ZrO2 in the polar orthorhombic Pca2_1 structure with La replacing 12.5% and Si replacing 6.25% of the cations, charge-balanced by vacancies on 3.12% of the O sites, stress-free, one quasi-random Zr26La4Si2O62 cell, single domain, axis 1 the long one and 3 along the polarization as counted from fluorite
functional: r2SCAN+rVV10
remark: not checked against measurements; the polar phase is strongly distorted; functionals disagree widely
piezoelectric stress coefficient e33: -1.12 C/m²

polar orthorhombic (Pca21) Hf0.5Zr0.5O2 with In on 12.5% of the cation sites and Ta on 12.5% of the cation sites, stress-free, one quasi-random Hf12Zr12In4Ta4O64 cell, single domain, axis 1 the long one and 3 along the polarization as counted from fluorite
functional: LDA
remark: not checked against measurements
piezoelectric stress coefficient e33: -1.73 C/m²
piezoelectric stress coefficient e31: -1.82 C/m²
piezoelectric stress coefficient e32: -1.52 C/m²
piezoelectric stress coefficient e15: -0.24 C/m²
piezoelectric stress coefficient e24: 0.69 C/m²

vacancy-compensated Ga-doped Pca2₁ Hf0.5Zr0.5O2, Ga on 12.5% of cation sites and vacancies on 3.12% of O sites, (001) film at +2% biaxial strain, one quasi-random Hf14Zr14Ga4O62 cell, single domain, axis 1 the long one and 3 along the polarization as counted from fluorite
functional: LDA
remark: not checked against measurements; the polar phase is strongly distorted
piezoelectric stress coefficient e33: -1.73 C/m²
piezoelectric stress coefficient e31: -1.59 C/m²
piezoelectric stress coefficient e32: -1.56 C/m²
piezoelectric stress coefficient e15: -0.18 C/m²
piezoelectric stress coefficient e24: 0.51 C/m²

wz-AlN:Li,Ta with 8.33% Li and 8.33% Ta as percentages of all cation sites, stress-free, one quasi-random Al40Li4Ta4N48 cell, single domain
functional: HSE
remark: not checked against measurements
piezoelectric stress coefficient e33: 2.20 C/m²
piezoelectric stress coefficient e31: -0.63 C/m²
piezoelectric stress coefficient e15: -0.25 C/m²
e31,f piezoelectric coefficient of a substrate-clamped film: -1.65 C/m²

AlN (wurtzite), In content 8.33% of cation sites, stress-free, one quasi-random Al44In4N48 cell, single domain
functional: GGA-PBEsol
remark: not checked against measurements
piezoelectric stress coefficient e33: 1.49 C/m²
piezoelectric stress coefficient e31: -0.63 C/m²
piezoelectric stress coefficient e15: -0.36 C/m²
e31,f piezoelectric coefficient of a substrate-clamped film: -1.08 C/m²

vacancy-compensated Mg-doped Pca2₁ Hf0.5Zr0.5O2, Mg on 6.25% of cation sites and vacancies on 3.12% of O sites, (001) film at +2% biaxial strain, one quasi-random Hf15Zr15Mg2O62 cell, single domain, axis 1 the long one and 3 along the polarization as counted from fluorite
functional: GGA-PBEsol
remark: not checked against measurements
piezoelectric stress coefficient e33: -1.38 C/m²
piezoelectric stress coefficient e31: -1.94 C/m²
piezoelectric stress coefficient e32: -1.41 C/m²
piezoelectric stress coefficient e15: -0.28 C/m²
piezoelectric stress coefficient e24: 0.56 C/m²

polar orthorhombic (Pca21) HfO2 with Sc on 12.5% of the cation sites and compensating vacancies on 3.12% of the O sites, (001) film at -2% biaxial strain, one quasi-random Hf28Sc4O62 cell, single domain, axis 1 the long one and 3 along the polarization as counted from fluorite
functional: r2SCAN+rVV10
remark: not checked against measurements
piezoelectric stress coefficient e33: -0.57 C/m²
piezoelectric stress coefficient e31: -0.27 C/m²
piezoelectric stress coefficient e32: -1.14 C/m²
piezoelectric stress coefficient e15: 0.14 C/m²
piezoelectric stress coefficient e24: 0.65 C/m²

Ce-substituted Pca2₁ HfO2, 6.25% of cation sites, (111) film at 0% biaxial strain, one quasi-random Hf30Ce2O64 cell, single domain, axis 1 the long one and 3 along the polarization as counted from fluorite
functional: r2SCAN+rVV10
remark: not checked against measurements
piezoelectric stress coefficient e33: -1.45 C/m²
piezoelectric stress coefficient e31: -1.54 C/m²
piezoelectric stress coefficient e32: -1.44 C/m²
piezoelectric stress coefficient e15: -0.20 C/m²
piezoelectric stress coefficient e24: 0.64 C/m²

Ce-substituted Pca2₁ Hf0.5Zr0.5O2, 6.25% of cation sites, (001) film at +3% biaxial strain, one quasi-random Hf15Zr15Ce2O64 cell, single domain, axis 1 the long one and 3 along the polarization as counted from fluorite
functional: r2SCAN+rVV10
remark: not checked against measurements
piezoelectric stress coefficient e33: -2.65 C/m²
piezoelectric stress coefficient e31: -4.09 C/m²
piezoelectric stress coefficient e32: -2.43 C/m²
piezoelectric stress coefficient e15: -0.75 C/m²
piezoelectric stress coefficient e24: 0.31 C/m²

wurtzite GaN with Be on 12.5% of the cation sites and Ti on 12.5% of the cation sites, stress-free, one quasi-random Ga36Be6Ti6N48 cell, single domain
functional: GGA-PBEsol
remark: not checked against measurements
piezoelectric stress coefficient e33: 1.08 C/m²
piezoelectric stress coefficient e31: -0.40 C/m²
piezoelectric stress coefficient e15: -0.19 C/m²
e31,f piezoelectric coefficient of a substrate-clamped film: -0.77 C/m²

polar orthorhombic (Pca21) HfO2 with Sn on 3.12% of the cation sites and uncompensated vacancies on 3.12% of the O sites, stress-free, one quasi-random Hf31SnO62 cell, single domain, axis 1 the long one and 3 along the polarization as counted from fluorite
functional: r²SCAN
remark: not checked against measurements
piezoelectric stress coefficient e33: -1.19 C/m²
piezoelectric stress coefficient e31: -1.91 C/m²
piezoelectric stress coefficient e32: -1.60 C/m²
piezoelectric stress coefficient e15: -0.32 C/m²
piezoelectric stress coefficient e24: 0.56 C/m²

ZnO (wurtzite), Be content 8.33% of cation sites, (0001) film at -1% biaxial strain, one quasi-random Zn44Be4O48 cell, single domain
functional: GGA-PBEsol
remark: not checked against measurements
piezoelectric stress coefficient e33: 1.08 C/m²
piezoelectric stress coefficient e31: -0.71 C/m²
piezoelectric stress coefficient e15: -0.52 C/m²
e31,f piezoelectric coefficient of a substrate-clamped film: -1.21 C/m²